Simulation summary

DFT (r2SCAN) gives tetragonal MgAu4Zn3 [P4/mmm] an unscreened Drude plasma frequency ħω_p of 8.79 eV, a smallest principal Drude plasma energy ħω_p of 8.55 eV, a −ε_1/ε_2 at 633 nm of 0.94, a percentage of solar radiation absorbed by an opaque slab of 18 %, a visible light transmittance of a 10 nm film of 21 % and a bandwidth of hyperbolic dispersion of 0.00 eV.
DFT (r2SCAN) predicts that tetragonal Ca2Cu3Ga4Al [P-4m2] has an unscreened Drude plasma frequency ħω_p of 6.02 eV, a smallest principal Drude plasma energy ħω_p of 5.13 eV, a lowest-energy plasmon of 13.43 eV, a −ε_1/ε_2 at 633 nm of 0.54, a percentage of solar radiation absorbed by an opaque slab of 31 % and a visible light transmittance of a 10 nm film of 31 %.
DFT (r2SCAN) gives NbVPd2 [P4/mmm] an unscreened Drude plasma frequency ħω_p of 4.62 eV, a smallest principal Drude plasma energy ħω_p of 4.36 eV, a lowest-energy plasmon of 8.76 eV, a −ε_1/ε_2 at 633 nm of 0.34, a percentage of solar radiation absorbed by an opaque slab of 35 % and a visible light transmittance of a 10 nm film of 21 %.
DFT (r2SCAN) gives rhombohedral Cu4GaP10 [R3m] an unscreened Drude plasma frequency ħω_p of 2.31 eV, a smallest principal Drude plasma energy ħω_p of 2.08 eV, a percentage of solar radiation absorbed by an opaque slab of 63 %, a visible light transmittance of a 10 nm film of 35 %, a bandwidth of hyperbolic dispersion of 0.00 eV and an average interband ε₂ between 800 and 2500 nm of 4.4.